Simulation summary

Ni (Fm-3m), interstitial I, ferromagnetic, another low site, I takes a site of Ni and pushes that atom out, I next to 13 Ni, host Ni displaced off the lattice sites, 0.00 Å from the nearest ideal Ni site by RPBE -> d_min(I-Ni) 2.59 Å